First-principles data

GaB4As2P2Sb [P1] / LDA / volume: 14.7 Å³ per atom
Ti3MgC [Pm-3m] / r2SCAN / volume: 15.4 Å³ per atom
CaMg5As4 [P-3m1] / mBEEF / volume: 22.1 Å³ per atom
NaLi4NBr2 [R-3m] / MACE-MPA-0 (machine-learned potential) / volume: 16.7 Å³ per atom
Cs2MgI4 [I4/mmm] / PBEsol / volume: 44.6 Å³ per atom
In3Al4P4As3 [R3m] / optB88-vdW / volume: 24.2 Å³ per atom
AuAg [P-3m1] / EAM (force field) / volume: 17.0 Å³ per atom
Ga3AlP2Sb2 [P3m1], -1% uniaxial strain along [11-20] / PBEsol / volume: 24.2 Å³ per atom